TaSi$_{2}$ (space group P6$_{2}$22), solute Ge atoms, chemical potentials bounded by the elemental phases or spontaneous vacancy formation, competing compounds not considered
functional: RPBE on r2SCAN geometries
remark: the same calculation in r2SCAN missed its lab check
equilibrium activation energy for diffusion by the Si vacancy mechanism, relative to its most stable site (Ta-rich limit): 1.81 eV
Q (V_Si mechanism, equilibrium, Si-rich, from the most stable site): 2.48 eV

WSi$_{2}$ (space group I4/mmm), solute In atoms, chemical potentials bounded by the elemental phases or spontaneous vacancy formation, competing compounds not considered
functional: RPBE on r2SCAN geometries
remark: the same calculation in r2SCAN missed its lab check; may not be converged with the cell's size; this route is in doubt
equilibrium activation energy for diffusion by the Si vacancy mechanism, relative to its most stable site (W-rich limit): 1.95 eV
Q (V_Si mechanism, equilibrium, Si-rich, from the most stable site): 2.41 eV